Relaxed structures from a DFT study of C on In's site in InAlP2 (P-4m2)

They can include metastable forms and reference structures, such as a clean host or a free molecule. Learned potentials proposed many of the starting structures, and made any amorphous part.

A periodic cell (Al12CIn11P24, charge +1), relaxed in r2SCAN with forces of up to 0.24 eV/Å left:
48
Lattice="-4.0164 -8.0328 -5.6938 4.0164 -8.0328 5.6938 -8.0328 4.0164 5.6938" pbc="T T T"
Al -6.047 -6.128 -2.953
P -2.032 -11.956 -1.587
P -6.032 -8.046 -1.559
P -6.069 -4.093 -1.625
P -2.062 -4.114 -1.629
P -2.027 -8.047 -1.521
In -4.021 -12.013 0.012
In -8.12 -4.055 -0.026
In -4.063 -4.051 -0.038
In -4.053 -8.069 0.051
P -0.03 -14.462 1.189
P -0.016 -1.603 1.177
P -8.009 -6.035 1.538
P -8.019 -2.032 1.504
P -4.037 -2.035 1.516
P 0.044 -10.064 1.613
P -3.988 -6.027 1.558
P 0.078 -6 1.603
P -4.075 -10.075 1.66
Al -10.056 -5.917 2.737
Al -10.069 -2.138 2.727
Al -1.992 -1.911 2.719
Al -5.998 -6.016 2.846
Al -1.962 -6.004 2.844
Al -6.032 -2.031 2.829
Al -1.999 -10.055 2.866
Al -6.121 -10.053 2.972
P -1.897 -8.021 4.145
P -6.015 -4.016 4.141
P -1.943 -3.936 4.051
P -6.036 -0.023 4.127
P -5.979 -8.009 4.161
P -6.463 -12.048 4.485
P 2.404 -8.027 4.498
In -3.967 -3.977 5.639
In -8.056 0.038 5.645
In -8.012 -8.071 5.66
In -3.941 -8.026 5.693
C 4 -8.032 5.691
In -8.009 -4.019 5.718
In -4.032 -0.008 5.688
In 0.084 -8 5.771
P -4.015 -5.992 7.218
P -0.103 -5.965 7.303
P -4 -2.007 7.251
Al -5.937 -6.025 8.629
Al -2.138 -5.997 8.649
Al -5.916 -1.996 8.647

A periodic cell (Al12CIn11P24, charge -1), relaxed in r2SCAN with forces of up to 0.23 eV/Å left:
48
Lattice="-4.0164 -8.0328 -5.6938 4.0164 -8.0328 5.6938 -8.0328 4.0164 5.6938" pbc="T T T"
Al -5.986 -6.147 -3.009
Al -2.122 -10.08 -2.904
P -6.022 -8.074 -1.591
P -2.03 -8.073 -1.572
P -6.077 -4.116 -1.624
P -2.058 -4.122 -1.632
P -1.98 -12.011 -1.504
In -8.203 -4.051 -0.058
In -4.002 -12.047 0.037
In -4.034 -8.038 0.002
In -0.015 -8.036 0.012
In -4.056 -4.032 -0.037
In -0.061 -4.006 0.075
P -0.004 -14.378 1.048
P -0.034 -1.897 1.443
P -8.07 -6.029 1.539
P -8.019 -2.029 1.496
P -4.014 -10.033 1.607
P 0.041 -6.053 1.606
P -3.996 -6.025 1.56
P -3.997 -2.034 1.556
P 0.082 -9.998 1.653
Al -10.104 -2.142 2.674
Al -6.034 -5.986 2.818
Al -1.925 -2.076 2.808
Al -6.029 -1.993 2.83
Al -1.973 -10.06 2.876
Al -6.072 -9.977 2.882
Al -1.972 -6.056 2.876
Al 2.111 -9.992 3.006
P -5.99 -7.959 4.143
P -6.038 -3.994 4.136
P -6.095 0.006 4.144
P -1.879 -8.056 4.197
P -1.996 -4.047 4.167
P -6.483 -11.835 4.342
P 2.449 -7.853 4.395
C -8.037 -11.362 5.199
In -4.037 0.026 5.638
In -7.975 -8.016 5.745
In -3.958 -8.014 5.691
In -4.022 -3.992 5.695
In 0.183 -7.997 5.779
P -4.009 -1.963 7.215
P -4.033 -6.002 7.254
P -0.1 -5.976 7.352
Al -5.948 -1.978 8.608
Al -2.159 -5.932 8.696

A periodic cell (Al12CIn11P24, charge -3), relaxed in r2SCAN with forces of up to 0.30 eV/Å left:
48
Lattice="-4.0164 -8.0328 -5.6938 4.0164 -8.0328 5.6938 -8.0328 4.0164 5.6938" pbc="T T T"
C -3.525 -8.021 -4.859
P -3.944 -6.395 -4.159
Al -6.033 -6.082 -2.924
P -1.998 -12.099 -1.63
P -6.073 -4.047 -1.616
P -2.043 -3.977 -1.619
P -6.064 -8.027 -1.524
P -1.999 -8.033 -1.528
In -8.308 -4.022 -0.196
In -3.958 -12.076 -0.004
In -4.026 -8.069 0.02
In -4.068 -3.997 -0.045
P -0.013 -10.172 1.425
P -0.015 -5.9 1.431
P -8.033 -5.99 1.514
P -4.027 -6.013 1.526
P -8.021 -2.034 1.493
P -4.019 -1.97 1.505
P 0.074 -1.603 1.529
P -4.061 -10.084 1.56
Al -2.009 -10.074 2.758
Al -6.046 -6.101 2.827
Al -10.007 -6.005 2.845
Al -1.984 -6.008 2.787
Al -10.007 -2.029 2.832
Al -6.041 -1.913 2.812
Al -1.991 -1.933 2.792
Al -6.108 -10.582 2.963
P -6.002 -8.216 4.02
P -6.043 0.185 4.042
P -1.97 -8.042 4.064
P 2.144 -8.049 4.076
P -6.03 -4.005 4.065
P -1.959 -3.981 4.071
P -6.82 -12.051 4.865
In -7.996 -8.314 5.605
In -4.021 -8.037 5.632
In 0.123 -8.003 5.576
In -4.015 -4.005 5.627
In -8.044 0.289 5.618
In -8.006 -4.016 5.685
In -4.104 -0.001 5.694
P -4.023 -6.011 7.177
P -0.035 -6.049 7.225
P -4.03 -2.034 7.21
Al -6.058 -5.967 8.452
Al -6.059 -2.087 8.469
Al -2.088 -5.502 8.632

A periodic cell (Al12CIn11P24, atomic moments summing to 0.5 μB), relaxed in r2SCAN with forces of up to 0.30 eV/Å left:
48
Lattice="-4.0164 -8.0328 -5.6938 4.0164 -8.0328 5.6938 -8.0328 4.0164 5.6938" pbc="T T T"
Al -2.134 -5.987 -2.883
Al -5.979 -5.927 -2.869
P -1.996 -11.92 -1.588
P -6.01 -7.96 -1.583
P -2.034 -7.99 -1.535
P -6.139 -3.952 -1.508
P -2.036 -4.01 -1.532
In -3.989 -11.984 0.008
In -8.023 -8.006 -0.035
In -4.049 -8.039 0.048
In 0.01 -7.988 0.015
In -8.202 -3.988 0.038
In -4.073 -3.99 -0.004
In 0.009 -12.024 0.09
P 0.008 -1.617 1.081
P -0.053 -14.149 1.452
P -8.001 -6.012 1.538
P -4.042 -1.979 1.544
P 0.025 -9.964 1.63
P -3.981 -5.996 1.571
P 0.101 -5.988 1.623
P -8.091 -1.974 1.571
P -4.073 -10.039 1.67
Al -10.053 -5.88 2.719
Al -1.966 -1.835 2.684
Al -6.057 -2.01 2.829
Al -2.004 -9.977 2.901
Al -5.998 -6.021 2.859
Al -1.948 -5.951 2.856
Al -6.135 -10.059 2.972
P -1.922 -3.867 4.044
P -6.019 -4.003 4.134
P -6.031 -0.017 4.126
P -6.018 -8.012 4.185
P -1.883 -7.95 4.178
P -6.45 -12.156 4.383
P 2.444 -8.108 4.401
C -8.023 3.59 5.331
In -3.96 -3.958 5.624
In -3.955 -8.019 5.69
In -8.025 0.045 5.693
In 0.164 -7.974 5.758
P -4.011 -5.979 7.193
P -3.993 -1.978 7.227
P -0.022 -5.941 7.295
Al -5.956 -6.003 8.593
Al -2.076 -6.027 8.567
Al -5.885 -1.984 8.654

A periodic cell (Al12CIn11P24, atomic moments summing to 0.5 μB), relaxed in r2SCAN with forces of up to 0.28 eV/Å left:
48
Lattice="-4.0164 -8.0328 -5.6938 4.0164 -8.0328 5.6938 -8.0328 4.0164 5.6938" pbc="T T T"
Al -2.089 -10.076 -2.879
Al -6.016 -6.173 -2.946
P -6.003 -8.104 -1.559
P -6.057 -4.137 -1.588
P -2.029 -4.148 -1.581
P -1.978 -12.025 -1.49
P -2.014 -8.092 -1.534
In -4.022 -8.073 0.046
In 0.007 -8.081 0.042
In -8.026 -8.026 -0.012
In -8.145 -4.064 0.003
In -4.036 -4.066 -0.001
In -3.999 -12.068 0.055
In -0.024 -4.038 0.098
P 0.004 -14.412 1.133
P -0.005 -1.903 1.445
P -7.992 -2.05 1.543
P -4.026 -10.079 1.648
P -3.974 -6.053 1.591
P 0.074 -6.099 1.64
P -8.045 -6.049 1.58
P -3.976 -2.065 1.581
P 0.081 -10.07 1.665
Al -10.055 -2.161 2.735
Al -1.91 -2.079 2.822
Al -1.973 -10.1 2.9
Al -6.074 -10.012 2.927
Al -1.949 -6.077 2.899
Al -6.004 -6.016 2.853
Al -5.997 -2.021 2.866
P -1.866 -8.086 4.203
P -5.969 -7.995 4.174
P -1.978 -4.059 4.174
P -6.02 -4.023 4.165
P -6.066 -0.025 4.185
P -6.439 -11.931 4.407
P 2.424 -7.936 4.441
C -8.027 -11.661 5.41
In -7.971 -8.064 5.731
In -3.931 -8.053 5.716
In -3.999 -4.016 5.715
In 0.154 -8.026 5.82
P -4.019 -6.036 7.268
P -3.997 -1.99 7.252
P -0.094 -6 7.367
Al -5.93 -1.996 8.642
Al -5.908 -6.045 8.695
Al -2.147 -5.997 8.696

A periodic cell (Al12CIn11P24, charge -2, atomic moments summing to 0.3 μB), relaxed in r2SCAN with forces of up to 0.25 eV/Å left:
48
Lattice="-4.0164 -8.0328 -5.6938 4.0164 -8.0328 5.6938 -8.0328 4.0164 5.6938" pbc="T T T"
Al -5.959 -6.132 -3.005
Al -2.121 -10.081 -2.915
P -6.016 -8.069 -1.589
P -2.033 -8.066 -1.597
P -6.042 -4.099 -1.624
P -2.044 -4.113 -1.649
P -1.986 -12.015 -1.517
In -8.222 -4.074 -0.122
In -4.022 -8.047 0.001
In -0.027 -8.036 0.002
In -4.032 -4.025 -0.046
In -0.053 -3.996 0.05
In -3.995 -12.061 0.05
P -0.045 -14.369 1.069
P -0.041 -1.899 1.441
P -8.066 -6.02 1.539
P -8.029 -2.056 1.48
P -4.011 -10.039 1.616
P -3.997 -6.025 1.554
P 0.031 -6.043 1.587
P -3.998 -2.043 1.565
P 0.092 -9.983 1.658
Al -10.135 -2.145 2.638
Al -6.036 -5.994 2.822
Al -1.928 -2.073 2.815
Al -6.039 -1.987 2.82
Al -1.963 -10.052 2.882
Al -6.064 -10.028 2.912
Al -1.976 -6.053 2.874
Al 2.122 -9.967 3.016
P -5.993 -7.975 4.147
P -6.036 -3.993 4.138
P -6.08 0.022 4.133
P -1.895 -8.046 4.197
P -1.994 -4.047 4.175
P -6.529 -11.85 4.393
P 2.413 -7.85 4.381
C -8.096 -11.363 5.228
In -4.033 0.027 5.641
In -3.961 -8.01 5.709
In -4.019 -4.002 5.712
In -7.988 -8.016 5.753
In 0.196 -8.018 5.764
P -4.003 -1.964 7.226
P -3.998 -5.999 7.287
P -0.071 -6.005 7.337
Al -5.963 -1.984 8.599
Al -2.097 -5.87 8.723

A periodic cell (Al12CIn11P24, charge -2, atomic moments summing to 0.5 μB), relaxed in r2SCAN with forces of up to 0.23 eV/Å left:
48
Lattice="-4.0164 -8.0328 -5.6938 4.0164 -8.0328 5.6938 -8.0328 4.0164 5.6938" pbc="T T T"
Al -2.099 -10.058 -2.83
Al -5.907 -6.018 -2.805
Al -2.106 -6.026 -2.809
P -1.975 -12.033 -1.472
P -2.015 -8.053 -1.484
P -5.975 -8.041 -1.516
P -6.106 -4.024 -1.461
P -2.003 -4.006 -1.498
In -8.024 -7.986 -0.07
In 0.007 -8.058 0.044
In -4.034 -4.016 0.044
In -3.979 -12.022 0.119
In -4.011 -8.112 0.114
In -8.206 -4.027 0.056
In -0.002 -3.922 0.118
In 0.035 -12.144 0.154
P 0.008 -14.237 1.52
P 0.02 -1.829 1.486
P -8.07 -6.059 1.587
P -4.006 -6.043 1.618
P -0.009 -6.026 1.582
P -8.067 -2.025 1.6
P -3.949 -2.009 1.601
P -4.127 -10.062 1.741
P 0.04 -10.034 1.651
Al -6.013 -2.072 2.847
Al -2.019 -10.046 2.911
Al -6.047 -6.098 2.87
Al -1.976 -6.039 2.915
Al -1.88 -2.025 2.854
Al -6.464 -10.171 3.116
P 2.551 -7.915 4.08
P -6.026 -4.081 4.142
P -6.067 -0.098 4.149
P -6.27 -12.287 4.189
P -6.038 -8.082 4.201
P -1.823 -8.042 4.225
P -1.952 -4.023 4.195
In -3.945 -8.107 5.664
In 0.369 -8.015 5.728
In -4 -4.022 5.682
P -4.093 -1.956 7.123
P -3.996 -6.079 7.182
P 0.057 -6.043 7.327
Al -2.031 -6.185 8.511
Al -6.012 -1.94 8.52
Al -5.924 -6.008 8.59
C -3.778 -3.32 9.972

A periodic cell (Al12CIn11P24, charge -3), relaxed in r2SCAN with forces of up to 0.15 eV/Å left:
48
Lattice="-4.0164 -8.0328 -5.6938 4.0164 -8.0328 5.6938 -8.0328 4.0164 5.6938" pbc="T T T"
Al -2.093 -10.059 -2.819
Al -5.908 -5.988 -2.782
Al -2.109 -6.007 -2.797
P -1.986 -12.046 -1.478
P -5.969 -8.025 -1.508
P -2.011 -8.044 -1.482
P -2.012 -3.992 -1.485
P -6.111 -4.009 -1.424
In -8.035 -7.956 -0.093
In 0.027 -12.166 0.145
In -3.976 -12.04 0.135
In -4.004 -8.11 0.121
In 0.002 -8.066 0.059
In -8.252 -4.042 0.07
In -4.039 -3.995 0.069
In -0.004 -3.914 0.117
P 0.016 -1.831 1.505
P 0.001 -14.23 1.555
P -8.059 -6.067 1.611
P -4.004 -6.042 1.63
P -0.016 -6.021 1.584
P -8.072 -2.028 1.617
P -3.974 -1.996 1.628
P -4.117 -10.062 1.732
P 0.032 -10.05 1.652
Al -2.026 -10.042 2.923
Al -6.046 -6.11 2.889
Al -1.978 -6.057 2.935
Al -6.024 -2.071 2.865
Al -1.897 -2.021 2.865
Al -6.51 -10.191 3.09
P 2.606 -7.92 4.014
P -6.077 -0.079 4.141
P -6.234 -12.277 4.154
P -6.049 -8.096 4.195
P -6.036 -4.088 4.155
P -1.95 -4.026 4.203
P -1.833 -8.05 4.25
In -3.959 -8.119 5.663
In 0.455 -8.016 5.701
In -4.005 -4.026 5.69
P -4.098 -1.929 7.074
P -3.989 -6.085 7.179
P 0.071 -6.056 7.338
Al -2.006 -6.162 8.504
Al -5.997 -1.95 8.503
Al -5.924 -6 8.582
C -3.758 -3.364 9.812

A periodic cell (Al12CIn11P24, charge -2, atomic moments summing to 0.4 μB), relaxed in r2SCAN with forces of up to 0.23 eV/Å left:
48
Lattice="-4.0164 -8.0328 -5.6938 4.0164 -8.0328 5.6938 -8.0328 4.0164 5.6938" pbc="T T T"
Al -2.242 -9.917 -2.971
Al -2.124 -5.957 -2.833
Al -5.958 -5.915 -2.822
P -1.976 -11.958 -1.58
P -6.013 -7.961 -1.556
P -2.036 -7.991 -1.533
P -2.021 -3.985 -1.494
P -6.15 -3.946 -1.454
In -3.973 -12.01 -0.004
In -8.04 -7.97 -0.022
In -4.042 -8.018 0.05
In -0.01 -7.988 0.024
In -8.289 -3.972 0.036
In -4.06 -3.954 0.039
In 0.003 -12.076 0.09
In 0.005 -3.882 0.097
P 0.008 -1.485 0.98
P -0.033 -14.137 1.519
P -4.056 -10.037 1.649
P 0.007 -9.997 1.601
P -8.113 -5.99 1.584
P -4.008 -5.989 1.604
P 0.084 -5.998 1.627
P -8.074 -1.965 1.597
P -3.945 -1.958 1.61
Al -1.753 -1.853 2.697
Al -6.015 -1.982 2.841
Al -2 -9.996 2.906
Al -6.065 -6.005 2.856
Al -1.952 -5.968 2.888
Al -6.115 -10.07 2.95
P -6.031 -3.99 4.145
P -1.942 -3.897 4.08
P -6.057 0.008 4.142
P -6.018 -8.011 4.171
P -1.859 -7.979 4.2
P -6.453 -12.154 4.263
P 2.446 -8.117 4.271
In -3.969 -3.984 5.644
In -3.953 -8.03 5.684
In 0.266 -7.984 5.745
P -4.01 -6.004 7.203
P -4 -1.967 7.216
P 0.021 -5.961 7.293
Al -2.045 -6.014 8.548
Al -5.973 -6.004 8.581
Al -5.907 -2.007 8.652
C -4.013 -4.602 10.728

A periodic cell (Al24CIn23P48, charge +1), relaxed in r2SCAN:
96
Lattice="0 8.0328 11.3876 8.0328 -12.0491 0 8.0328 12.0491 0" pbc="T T T"
In 3.919 0.007 0.02
In 8.032 0.012 0.015
In 12.143 0.009 0.026
C 16.061 0.002 0.005
In 4.025 4.026 0.002
In 12.036 4.026 0.004
In 8.032 4.078 0.015
P 8.028 -10.459 1.222
P 8.03 10.462 1.214
P 8.028 -6.109 1.516
P 4.027 -2.004 1.54
P 8.028 -2.026 1.539
P 12.033 -2.005 1.541
P 4.028 2.014 1.55
P 4.016 6.033 1.546
P 12.044 6.033 1.547
P 8.028 6.137 1.534
P 8.027 2.045 1.562
P 12.028 2.017 1.553
Al 6.036 10.152 2.747
Al 10.022 10.153 2.749
Al 6.028 -6.058 2.826
Al 10.028 -6.057 2.822
Al 6.031 -2.011 2.847
Al 10.025 -2.011 2.844
Al 1.992 1.89 2.76
Al 14.061 1.893 2.762
Al 6.022 6.077 2.842
Al 10.033 6.077 2.841
Al 6.022 2.035 2.873
Al 10.031 2.038 2.873
P 6.029 -4.037 4.122
P 10.035 -4.037 4.12
P 6.029 0.002 4.145
P 10.037 0.001 4.141
P 1.969 3.941 4.057
P 14.094 3.942 4.062
P 6.051 8.125 4.078
P 10.008 8.126 4.077
P 2.023 -0.012 4.181
P 14.039 -0.015 4.177
P 6.004 4.069 4.158
P 10.055 4.07 4.16
In 8.033 -4.016 5.678
In 4.057 -0.032 5.744
In 8.034 0.009 5.699
In 12.006 -0.037 5.744
In 3.959 4.035 5.688
In 8.029 4.05 5.7
In 12.102 4.035 5.689
In 4.022 8.064 5.665
In 8.03 8.065 5.677
In 12.037 8.066 5.662
In 8.029 12.038 5.714
In 8.032 16.042 5.667
P 8.029 -6.03 7.22
P 8.032 -2.016 7.244
P 4.012 2.017 7.237
P 8.029 2.023 7.234
P 12.048 2.015 7.234
P 8.031 6.064 7.245
P 8.027 14.057 7.246
P 3.94 6.077 7.277
P 12.119 6.081 7.276
P 3.943 9.991 7.329
P 8.031 10.038 7.276
P 12.122 9.993 7.328
Al 6.023 2.026 8.531
Al 10.035 2.025 8.528
Al 5.996 6.042 8.53
Al 10.061 6.044 8.533
Al 6.017 14.056 8.536
Al 10.037 14.058 8.535
Al 1.904 6.056 8.626
Al 14.151 6.054 8.625
Al 6.001 10.037 8.562
Al 10.061 10.037 8.561
Al 6.127 -2.025 8.653
Al 9.934 -2.028 8.652
P 6.016 0.02 9.844
P 10.047 0.019 9.841
P 2.015 4.017 9.835
P 6.024 4.029 9.823
P 10.036 4.028 9.82
P 14.046 4.017 9.835
P 6.03 12.057 9.84
P 10.033 12.059 9.837
P 5.966 8.033 9.863
P 10.1 8.035 9.864
P 1.592 8.034 10.178
P 14.468 8.034 10.178
In 8.033 -0.118 11.361
In 4.026 4.02 11.382
In 8.031 3.98 11.375
In 12.034 4.02 11.381
In 8.031 16.195 11.351

A periodic cell (Al24CIn23P48, charge -1), relaxed in r2SCAN:
96
Lattice="0 8.0328 11.3876 8.0328 -12.0491 0 8.0328 12.0491 0" pbc="T T T"
In 3.983 -4.013 0.017
In 12.069 -4.016 0.019
In 12.262 -0.032 0.011
In 8.032 4.02 0.025
In 8.024 8.116 0.158
P 8.033 -10.383 1.031
P 8.029 -6.038 1.533
P 4.012 1.988 1.524
P 12.048 1.992 1.531
P 8.021 10.192 1.534
P 3.963 -2.023 1.584
P 8.027 -2.014 1.556
P 12.091 -2.027 1.585
P 8.026 2.001 1.572
P 4.019 6.008 1.56
P 8.028 6.007 1.595
P 12.039 6.009 1.559
Al 1.932 1.849 2.669
Al 14.127 1.851 2.673
Al 6.028 -6.064 2.834
Al 10.027 -6.063 2.834
Al 5.997 -2.028 2.839
Al 10.055 -2.026 2.84
Al 9.934 9.974 2.848
Al 5.998 1.998 2.856
Al 10.053 1.999 2.856
Al 6.015 5.999 2.884
Al 10.04 5.999 2.882
Al 6.114 9.972 2.853
P 1.949 3.905 4.029
P 14.113 3.907 4.035
P 6.023 -4.048 4.136
P 10.039 -4.048 4.138
P 1.998 -0.046 4.131
P 6.005 -0.013 4.139
P 10.058 -0.011 4.137
P 14.066 -0.043 4.132
P 5.983 4 4.187
P 10.076 4.001 4.188
P 6.002 7.989 4.196
P 10.055 7.991 4.192
In 8.031 -4.005 5.694
In 3.998 -0.003 5.703
In 8.032 0.027 5.666
In 12.067 -0.005 5.699
In 3.916 4.025 5.694
In 8.029 4.039 5.707
In 12.144 4.026 5.694
In 3.987 8.018 5.736
In 8.029 8.015 5.717
In 12.07 8.021 5.729
In 8.031 12.035 5.697
In 8.032 16.043 5.667
P 8.028 -6.033 7.228
P 8.03 -1.973 7.209
P 8.029 2.021 7.24
P 12.073 2.019 7.246
P 8.027 14.052 7.247
P 3.985 2.019 7.25
P 3.896 6.039 7.334
P 8.031 6.029 7.295
P 12.16 6.046 7.328
P 3.986 10.04 7.279
P 8.031 10.027 7.277
P 12.072 10.036 7.279
Al 6.009 2.044 8.531
Al 10.048 2.042 8.528
Al 6.078 -1.971 8.574
Al 9.983 -1.974 8.572
Al 5.974 6.036 8.555
Al 10.082 6.037 8.558
Al 6.003 10.033 8.563
Al 10.056 10.027 8.567
Al 6.035 14.079 8.568
Al 10.016 14.077 8.568
Al 1.869 6.087 8.694
Al 14.187 6.092 8.692
P 6.022 0.052 9.823
P 10.042 0.051 9.82
P 5.999 4.032 9.848
P 10.057 4.029 9.848
P 6.032 12.053 9.845
P 10.032 12.051 9.843
P 5.933 8.029 9.877
P 10.14 8.026 9.885
P 6.072 16.073 9.893
P 9.979 16.067 9.895
P 1.566 8.209 10.033
P 14.503 8.216 10.032
C 8.036 -3.338 10.857
In 8.033 -0.034 11.375
In 8.027 4.014 11.378
In 3.81 7.999 11.386
In 8.033 8.029 11.385
In 4.008 12.047 11.379
In 12.055 12.046 11.381

A periodic cell (Al24CIn23P48, charge -3), relaxed in r2SCAN:
96
Lattice="0 8.0328 11.3876 8.0328 -12.0491 0 8.0328 12.0491 0" pbc="T T T"
In 8.056 -4.028 0.005
In 3.805 -0.004 0.032
In 8.024 -8.19 0.088
In 8.051 8.164 0.083
P 8.038 10.27 1.423
P 8.02 -10.254 1.489
P 8.037 -6.045 1.538
P 8.055 -1.993 1.535
P 12.118 -1.975 1.54
P 3.964 2.028 1.549
P 8.051 2.019 1.533
P 4.024 6.031 1.52
P 8.036 6.044 1.538
P 12.055 6.021 1.532
P 3.989 -2.027 1.576
P 12.114 2.022 1.557
Al 6.033 -6.023 2.837
Al 10.049 -6.009 2.833
Al 6.021 -2.003 2.812
Al 10.096 -1.983 2.805
Al 1.893 2.018 2.807
Al 6.002 2.029 2.788
Al 10.097 2.033 2.806
Al 14.159 2.024 2.829
Al 6.026 6.041 2.842
Al 10.042 6.037 2.839
Al 6.142 10.037 2.797
Al 9.929 10.044 2.79
P 6.029 -4.011 4.116
P 10.083 -3.994 4.117
P 1.993 0 4.126
P 5.994 0.032 4.075
P 10.112 0.035 4.092
P 14.055 -0.008 4.138
P 2.045 4.023 4.12
P 6.054 4.021 4.123
P 10.069 4.034 4.145
P 14.047 4.028 4.149
P 10.043 8.041 4.139
P 6.015 8.039 4.151
In 8.054 0.102 5.543
In 8.06 -4.001 5.648
In 0.023 4.002 5.641
In 12.079 -0.061 5.735
In 3.997 0.006 5.66
In 4.04 4.024 5.677
In 12.072 4.046 5.731
In 8.056 4.056 5.697
In 8.03 8.037 5.688
In 12.058 8.039 5.683
In 4.019 8.101 5.749
In 8.023 12.021 5.684
P 7.957 -1.895 7.016
P 8.099 -6.044 7.163
P 4.024 2.006 7.232
P 8.041 2.028 7.216
P 12.053 2.007 7.248
P 4.055 6.02 7.241
P 12.017 10.054 7.223
P 8.04 14.05 7.222
P 8.071 6.052 7.275
P 12.12 6.067 7.294
P 7.995 10.022 7.274
P 3.843 10.05 7.354
Al 6.053 -1.95 8.425
Al 6.037 2.011 8.533
Al 10.037 1.993 8.547
Al 2.03 5.914 8.509
Al 14.197 6.073 8.543
Al 5.925 10.025 8.522
Al 10.04 14.012 8.535
Al 6.035 14.078 8.541
Al 6.039 6.052 8.564
Al 10.092 6.063 8.579
Al 10.028 9.995 8.553
Al 9.541 -2.122 8.742
P 14.659 8.164 9.655
C 8.298 -3.349 9.758
P 6.062 0.01 9.812
P 9.974 -0.008 9.838
P 6.043 4.024 9.832
P 10.068 4.019 9.835
P 14.114 4.043 9.828
P 1.826 7.849 9.811
P 10.047 12.014 9.835
P 6.008 12.053 9.819
P 10.027 15.988 9.838
P 5.941 8.044 9.877
P 10.194 8.038 9.899
In 8.068 8.046 11.342
In 12.517 8.072 11.334
In 4.013 4.029 11.375
In 12.096 4.057 11.38
In 3.972 12.043 11.35
In 12.087 12.03 11.367
In 8.021 12.069 11.372

A periodic cell (Al24CIn23P48, charge -2, atomic moments summing to 0.5 μB), relaxed in r2SCAN:
96
Lattice="0 8.0328 11.3876 8.0328 -12.0491 0 8.0328 12.0491 0" pbc="T T T"
In 8.046 -4.034 0.013
In 3.848 0.007 0.03
In 8.014 4.033 0.006
In 8.009 -8.172 0.118
In 8.038 8.147 0.111
P 8.034 10.256 1.443
P 8.024 -10.26 1.488
P 8.05 -2 1.543
P 12.133 -1.992 1.537
P 8.047 2.013 1.55
P 4.022 6.031 1.537
P 12.046 6.02 1.544
P 8.029 -6.041 1.56
P 3.97 -2.022 1.562
P 3.962 2.023 1.557
P 12.123 2.019 1.555
P 8.027 6.035 1.563
Al 6.022 -6.029 2.847
Al 10.046 -6.015 2.844
Al 6.009 -2 2.814
Al 10.092 -1.983 2.81
Al 1.893 2.006 2.82
Al 6.001 2.017 2.812
Al 10.091 2.014 2.821
Al 14.164 2 2.843
Al 6.148 10.028 2.822
Al 9.925 10.04 2.807
Al 6.019 6.033 2.864
Al 10.037 6.025 2.854
P 6.013 -4.01 4.118
P 10.084 -3.994 4.122
P 1.993 -0.006 4.142
P 6 0.018 4.1
P 10.105 0.02 4.115
P 2.036 4.017 4.13
P 6.036 4.012 4.145
P 14.048 4.014 4.149
P 10.037 8.032 4.146
P 14.048 -0.022 4.164
P 10.07 4.018 4.154
P 6.006 8.031 4.173
In 8.051 -4.01 5.64
In 8.053 0.074 5.585
In 0.015 3.979 5.65
In 3.996 0.007 5.674
In 4.021 4.022 5.701
In 8.051 4.039 5.701
In 12.075 4.031 5.736
In 8.028 8.026 5.699
In 12.048 8.032 5.69
In 8.025 12.014 5.701
In 12.069 -0.065 5.761
In 4.008 8.088 5.767
P 7.957 -1.936 7.07
P 8.077 -6.054 7.163
P 4.016 2.003 7.247
P 8.039 2.017 7.23
P 12.011 10.047 7.231
P 8.035 14.038 7.237
P 12.047 2.003 7.264
P 4.021 6.02 7.274
P 8.062 6.038 7.283
P 12.119 6.057 7.297
P 7.994 10.011 7.285
P 3.833 10.035 7.378
Al 6.029 -1.951 8.447
Al 6.031 2.004 8.542
Al 1.985 5.887 8.53
Al 5.925 10.029 8.531
Al 10.032 14.005 8.548
Al 10.032 1.984 8.559
Al 6.028 6.036 8.57
Al 10.091 6.038 8.576
Al 14.187 6.056 8.552
Al 10.026 10.006 8.558
Al 6.032 14.067 8.551
Al 9.574 -2.1 8.784
P 14.575 8.156 9.728
P 6.059 0.006 9.828
P 6.037 4.014 9.84
P 10.059 4.008 9.845
P 14.116 4.032 9.837
P 6.009 12.047 9.834
C 8.253 -3.312 9.93
P 9.97 -0.003 9.877
P 1.77 7.839 9.851
P 5.954 8.039 9.879
P 10.195 8.029 9.894
P 10.036 12.011 9.852
P 10.01 15.974 9.862
In 4.009 4.019 11.38
In 12.094 4.036 11.375
In 8.069 8.041 11.365
In 12.413 8.062 11.372
In 3.982 12.047 11.37
In 12.077 12.042 11.371
